Simulation summary

Al2NAs in P-4m2 / PET-OMAD-S (machine-learned potential) / bulk modulus K: 113 GPa
WMo₂ReS₈ in Pmm2, under uniaxial strain of -2.4% in the [010] direction / rev-vdW-DF2 / lattice parameter a: 3.162 Å / b: 12.04 Å / unit cell dimension c: 5.497 Å / ρ: 6.496 g cm⁻³ / average distance from each atom to its closest neighbor: 2.402 Å / shortest W nearest-neighbour distance: 2.409 Å
LiY2Si2 in P4/mbm / r2SCAN meta-GGA / ρ: 3.714 g cm⁻³ / average distance from each atom to its closest neighbor: 2.703 Å / lattice parameter a: 7.152 Å / unit cell dimension c: 4.212 Å / mean Y-site bond distance (CN = 13): 3.269 Å [experimental value: a = 7.105, c = 4.144 Å]
cubic perovskite PbTiO₃ / HSEsol / computed electronic band gap: 2.7 eV